Task: estimate the CCSD(T)//ωB97X-D3(BJ) result for gas-phase negative ion formation via e⁻ + RuF(OH) → Ru(OH)⁻ + F (remark: not checked against measurements; a ground state's spin is unsure).
Answer: 0 K thermochemical threshold energy 4.03 eV

Task: estimate the B2GP-PLYP-D3(BJ)//ωB97X-D3(BJ) result for the gas-phase ion-pair formation e⁻ + Mo(iPr)F5 → MoF5⁻ + iPr⁺ + e⁻ (remark: not checked against measurements).
Answer: 0 K thermochemical threshold energy 5.22 eV

Task: estimate the CCSD(T)//ωB97X-D3(BJ) result for the electron-impact fragmentation of TiO(OH)<sub>2</sub> gas into the positive ion TiO(OH)⁺ and the negative ion OH⁻ (remark: not checked against measurements; some of this molecule's thresholds have a large triples correction).
Answer: 0 K thermochemical threshold energy 10.67 eV

Q: What does B2GP-PLYP-D3(BJ)//ωB97X-D3(BJ) give for the gas-phase dissociative electron attachment e⁻ + Se(vinyl) → Se⁻ + C2H3 (remark: not checked against measurements)?
A: The 0 K thermochemical threshold energy is 1.23 eV.

Q: What does PBE0-D3(BJ)//ωB97X-D3(BJ) give for the gas-phase dissociative ionization e⁻ + RhCp(CO)(py) → Rh(CO)(py)⁺ + Cp + 2 e⁻ (py: pyridine) (remark: not checked against measurements; a ground state's spin is unsure)?
A: The 0 K thermochemical threshold energy is 9.44 eV.

Task: estimate the B2GP-PLYP-D3(BJ)//ωB97X-D3(BJ) result for the gas-phase dissociative ionization e⁻ + HfHF → HfH + F⁺ + 2 e⁻ (remark: not checked against measurements).
Answer: 0 K thermochemical threshold energy 24.14 eV

Q: What does r2SCAN-D4//ωB97X-D3(BJ) give for the polar dissociation of an isolated WSCl<sub>2</sub> molecule to WSCl⁺ and Cl⁻ by electron impact (remark: not checked against measurements; a ground state's spin is unsure)?
A: The 0 K thermochemical threshold energy is 9.27 eV.

Q: What does r2SCAN-D4//ωB97X-D3(BJ) give for the gas-phase dipolar dissociation e⁻ + BiS → Bi⁺ + S⁻ + e⁻ (remark: not checked against measurements; an atom's spin-orbit lowering may be too small)?
A: The 0 K thermochemical threshold energy is 8.73 eV.

Task: estimate the B2GP-PLYP-D3(BJ)//ωB97X-D3(BJ) result for the Mo⁺ + PH<sub>3</sub> + 2e⁻ product channel in the electron ionization of gas-phase Mo(PH<sub>3</sub>) (remark: not checked against measurements; a species has a lower, rearranged form).
Answer: 0 K thermochemical threshold energy 7.22 eV

Task: estimate the B2GP-PLYP-D3(BJ)//ωB97X-D3(BJ) result for dissociative electron ionisation of an isolated BClI<sub>2</sub> molecule giving neutral BI<sub>2</sub>, Cl⁺ and 2 outgoing electrons (remark: not checked against measurements).
Answer: 0 K thermochemical threshold energy 17.78 eV

Task: estimate the r2SCAN-D4//ωB97X-D3(BJ) result for the reaction Ca(OH)(g) + e⁻ → Ca(g) + OH⁺(g) + 2e⁻ (remark: not checked against measurements).
Answer: 0 K thermochemical threshold energy 17.37 eV

Task: estimate the r2SCAN-D4//ωB97X-D3(BJ) result for electron-impact cracking of C<sub>2</sub>F<sub>5</sub> gas to C<sub>2</sub>F<sub>4</sub>⁺ + F + 2e⁻ (parent molecule: pentafluoroethyl radical) (remark: not checked against measurements).
Answer: 0 K thermochemical threshold energy 12.89 eV

Q: What does ωB97M-V//ωB97X-D3(BJ) give for dissociative electron ionisation of an isolated SiClBrI<sub>2</sub> molecule giving neutral SiClBrI, I⁺ and 2 outgoing electrons (remark: not checked against measurements)?
A: The 0 K thermochemical threshold energy is 13.25 eV.

Q: What does PBE0-D3(BJ)//ωB97X-D3(BJ) give for the gas-phase ion-pair formation e⁻ + Se(NH2)(NEtMe) → Se(NH2)⁻ + NEtMe⁺ (rearranged) + e⁻ (remark: not checked against measurements)?
A: The 0 K thermochemical threshold energy is 5.85 eV.

Q: What does B2GP-PLYP-D3(BJ)//ωB97X-D3(BJ) give for dissociative electron ionisation of an isolated IrFCl molecule giving neutral IrCl, F⁺ and 2 outgoing electrons (remark: not checked against measurements)?
A: The 0 K thermochemical threshold energy is 21.96 eV.

Q: What does r2SCAN-D4//ωB97X-D3(BJ) give for the gas-phase ion-pair formation e⁻ + cyclohexene → C6H9⁺ (SMILES [CH]1C=CCCC1) + H⁻ + e⁻ (remark: not checked against measurements)?
A: The 0 K thermochemical threshold energy is 9.62 eV.

Q: What does B2GP-PLYP-D3(BJ)//ωB97X-D3(BJ) give for the gas-phase dissociative electron attachment e⁻ + TiH3Cl → TiH2Cl + H⁻ (remark: not checked against measurements)?
A: The 0 K thermochemical threshold energy is 1.74 eV.

Q: What does ωB97M-V//ωB97X-D3(BJ) give for the gas-phase dissociative electron attachment e⁻ + SnF4(OMe2) → SnF3(OMe2)⁻ (as loosely held pieces) + F (remark: not checked against measurements)?
A: The 0 K thermochemical threshold energy is 0.96 eV.

Task: estimate the PBE0-D3(BJ)//ωB97X-D3(BJ) result for the gas-phase dissociative ionization e⁻ + Se(OMe) → Se⁺ + OCH3 + 2 e⁻ (remark: not checked against measurements).
Answer: 0 K thermochemical threshold energy 12.04 eV

Task: estimate the B2GP-PLYP-D3(BJ)//ωB97X-D3(BJ) result for dissociative electron ionisation of an isolated RuOF molecule giving neutral RuF, O⁺ and 2 outgoing electrons (remark: not checked against measurements; a ground state's spin is unsure; spin-contaminated).
Answer: 0 K thermochemical threshold energy 19.00 eV

Task: estimate the PBE0-D3(BJ)//ωB97X-D3(BJ) result for the gas-phase dissociative ionization e⁻ + InMe(nBu) → In(nBu) + CH3⁺ + 2 e⁻ (remark: not checked against measurements).
Answer: 0 K thermochemical threshold energy 11.15 eV

Q: What does CCSD(T)//ωB97X-D3(BJ) give for the gas-phase dissociative ionization e⁻ + CoCl(CO)2 → Co(CO)2⁺ + Cl + 2 e⁻ (remark: not checked against measurements)?
A: The 0 K thermochemical threshold energy is 10.81 eV.

Task: estimate the B2GP-PLYP-D3(BJ)//ωB97X-D3(BJ) result for the gas-phase ion-pair formation e⁻ + Ge(O)Me → GeO⁻ + CH3⁺ + e⁻ (remark: not checked against measurements).
Answer: 0 K thermochemical threshold energy 10.00 eV

Task: estimate the B2GP-PLYP-D3(BJ)//ωB97X-D3(BJ) result for dissociative electron ionisation of an isolated WHCl<sub>3</sub> molecule giving neutral WHCl<sub>2</sub>, Cl⁺ and 2 outgoing electrons (remark: not checked against measurements).
Answer: 0 K thermochemical threshold energy 17.25 eV

Task: estimate the B2GP-PLYP-D3(BJ)//ωB97X-D3(BJ) result for gas-phase negative ion formation via e⁻ + Ga(O)H → GaH⁻ + O (remark: not checked against measurements).
Answer: 0 K thermochemical threshold energy 4.38 eV

Q: What does ωB97M-V//ωB97X-D3(BJ) give for dissociative electron ionisation of an isolated SnCl<sub>2</sub>I molecule giving neutral SnCl<sub>2</sub>, I⁺ and 2 outgoing electrons (remark: not checked against measurements)?
A: The 0 K thermochemical threshold energy is 11.01 eV.

Task: estimate the ωB97M-V//ωB97X-D3(BJ) result for the gas-phase dissociative ionization e⁻ + AlMe3(NCMe) → AlMe2(NCMe) + CH3⁺ + 2 e⁻ (NCMe: acetonitrile) (remark: not checked against measurements).
Answer: 0 K thermochemical threshold energy 12.93 eV

Q: What does B2GP-PLYP-D3(BJ)//ωB97X-D3(BJ) give for the gas-phase dissociative electron attachment e⁻ + WCl5(SMe2) → WCl4(SMe2)⁻ + Cl (remark: not checked against measurements)?
A: The 0 K thermochemical threshold energy is 0.82 eV.

Task: estimate the ωB97M-V//ωB97X-D3(BJ) result for the gas-phase dissociative electron attachment e⁻ + Si(CH2Ph)Cl3 → SiCl3⁻ + CH2Ph (remark: not checked against measurements).
Answer: 0 K thermochemical threshold energy 0.52 eV

Task: estimate the r2SCAN-D4//ωB97X-D3(BJ) result for the gas-phase dissociative ionization e⁻ + ZnCl2(PMe3) → ZnCl2⁺ + PMe3 + 2 e⁻ (remark: not checked against measurements).
Answer: 0 K thermochemical threshold energy 12.38 eV

Q: What does r2SCAN-D4//ωB97X-D3(BJ) give for the gas-phase ion-pair formation e⁻ + ZnCl(NMe2) → Zn(NMe2)⁺ + Cl⁻ + e⁻ (remark: not checked against measurements)?
A: The 0 K thermochemical threshold energy is 8.13 eV.

Q: What does r2SCAN-D4//ωB97X-D3(BJ) give for the gas-phase dissociative electron attachment e⁻ + SnCl2(NH3) → SnCl2⁻ + NH3 (remark: not checked against measurements)?
A: The 0 K thermochemical threshold energy is -0.72 eV.